First-principles data

At the HSE06 ΔSCF on r²SCAN+rVV10 geometries level, a C atom (bonded to H and 2 O) of intact adsorbed HCOOH on clean amorphous InGaZnO4 surface (surface coverage 0.86 nm⁻²) (remark: its lab check passed, but had no case like this; one small patch, and a learned potential made the glass; at best metastable, as a reacted form is lower; less sure, as electrons probably drifted into a level that the hole pulls down) shows a binding energy E_b of the carbon 1s level with respect to the vacuum level of the surface without adsorbates (calibrated to one measured line) of 295.54 eV.
At the rev-vdW-DF2 level, the dissociation of adsorbed SiHF2 into adsorbed SiF2 and H on Ni/Si-terminated NiSi(010) (b < a < c setting) (remark: this method missed its lab check) shows an E_TS − E_IS, with the adsorbed reactant as initial state of 0.25 eV.
At the r²SCAN on r²SCAN+rVV10 geometries level, a Cl atom (in Cl3HfOZn; bonded to Hf; one of 3 alike) of the adsorbed product of the step Zn-O-H* + HfCl4 → Zn-O-HfCl3* + HCl (earlier: ZnMe2 binds at O-H and loses Me as CH4, then H2O replaces the grafted group's Me with OH, releasing CH4) on α-cristobalite SiO2(101) with 4.9 single silanols per nm² (coverage 0.61 per nm²) (remark: the product may have lower forms) shows a net Bader charge of the chlorine atom in the ground state of -0.64 e, a QTAIM charge of Cl in the presence of the core hole, including the hole's charge of 0.10 e, a screening electrons gained by the adsorbate with the core hole (Bader count, which overstates charge transfer) of 0.06 and an initial-state Cl 2p3/2 CLS range over like atoms (max − min) of 0.40 eV.
At the transition-state theory on optB88-vdW//r²SCAN+rVV10 level, the reaction Ru(C6H6)(chd·H)* + H2 → RuH(C6H6)* + chd·H2 on amorphous Si3N4 with 4.3 NH2 and 4.3 NH per nm², carrying the product of N-H* + Ru(C6H6)(chd) → N-Ru(C6H6)(chd·H)* (1.16 nm² supercell, gas pressure 10 Pa) (remark: not checked against measurements; a lower path may exist; a spin crossing wasn't calculated; its edge-sharing tetrahedra may be unusually reactive; one patch of a glass that a learned potential made; other bonds change too; the precursor's own reaction is doubtful; the product can fall back, so it assumes a further step that takes 1 s; the slab has a lower form; with estimated vibrations) shows a log10(r_net / s⁻¹) per site at 150 °C, competing reactions neglected of -6.1, a log10(r_net / s⁻¹) per site at 250 °C, competing reactions neglected of -7.0, a log10(r_net / s⁻¹) per site at 350 °C, competing reactions neglected of -6.7 and a log10(r_net / s⁻¹) per site at 450 °C, competing reactions neglected of -4.8.
According to r²SCAN ΔSCF on r²SCAN+rVV10 geometries, a Cl atom (bonded to Ta, and to Ti of the surface; one of 4 alike) of intact adsorbed TaCl5 on clean (100)-oriented TiN surface (surface coverage 0.86 nm⁻²) (remark: its lab check passed, but had no case like this) has a binding energy of the Cl 2p3/2 photoemission line (zero at the Fermi level, calibrated using one measured line) of 199.31 eV.
According to rev-vdW-DF2//r²SCAN+rVV10, the reaction Zr* + 4 F* + 3 SiCl4(g) → Zr vacancy + ZrFCl3(g) + 3 SiFCl3(g) at a top Zr atom (originally bonded to already come out onto the surface, 6.4 Å from its site, and has 6 F) on fluorinated m-ZrO2(-111), F areal density 18.0 × 10¹⁴ cm⁻² (after surface restructuring, in a cell of 1.33 nm²) (remark: r2SCAN+rVV10 missed its lab check on which materials etch; the surface has many rebuilt forms, and lower ones may exist; the surface is metastable, as it has a lower form) has a total reaction energy per atom removed of 1.25 eV.
At the HISS level, interstitial H near the pseudomorphic Al0.25Ga0.75N/GaN(0001) interface (5.2 Å into the Al0.25Ga0.75N from interface 2, the N face, (000-1), of GaN against Al0.25Ga0.75N, bonded to 1 Ga + 1 N at charge +1, bonded to 3 Ga at charge -1, Fermi level at the VBM of GaN, against H2 molecules) (remark: one site in one model; not checked against measurements) shows a defect formation energy in charge state +1 of -1.06 eV, a defect formation energy in charge state 0 of 3.11 eV and a defect formation energy in charge state -1 of 5.38 eV.
According to ωB97M-V//ωB97X-D3(BJ), gaseous Ga(SH)3 (name: tris(sulfanyl)gallium) has a cation energy change on optimisation from the neutral molecule's geometry of -0.51 eV.